DFT results

| crystal | case | method | remark | result |
|---|---|---|---|---|
| 4H-silicon carbide | C self-interstitial complexed with substitutional Ti on the Si site, 4H polytype, charge -2, on the Si site with 4 C at 1.88 to 1.89 Å and the C site with 4 Si at 1.88 to 1.90 Å, atom: Si with 5 C at 1.85 to 1.95 Å, 1.9 Å from the defect | r²SCAN | - | net Bader charge on Si in the ground state 2.79 e; shift in the QTAIM atomic charge of Si from its value in the defect-free crystal 0.06 e |
| bare β-Si3N4(0001) | surface Si atom (bonded to 3 N, and to C of the adsorbate; 0.3 Å below the adsorbate-free surface's top heavy atom) beside intact adsorbed hexafluoroacetylacetone (enol), coverage 0.67 per nm² | r²SCAN on r²SCAN+rVV10 geometries | the surface is metastable, as it has a lower form; at best metastable, as a reacted form is lower | net Bader charge of the silicon atom in the ground state 2.98 e; Bader charge of Si with the core hole (hole charge included) 2.67 e |